Calculated properties

With r2SCAN, we obtain for TlBaO₃ (space group Imma) a cell volume per atom of 16 Å³/atom.
Calculations on NaBaFeH₇ (space group C222₁) with r2SCAN yield a formation energy of -0.3 eV atom⁻¹.
Calculations on LuSF (space group P4/nmm) with r2SCAN yield a calculated density of 8.17 g cm⁻³, a ΔE vs. competing phases of 23 meV per atom and an atomization energy per atom of 5.94 eV atom⁻¹. In the lab, LuSF (hexagonal β, P63/mmc) shows a density of 6.73 g/cm³ (X-ray density).
With r2SCAN, we obtain for Mg₂Zn₂Mo₅N₉ (space group P6̄m2) a calculated density of 7.42 g cm⁻³, an atomization energy per atom of 5.01 eV atom⁻¹ and a DOS at EF of 0.136 per eV per atom.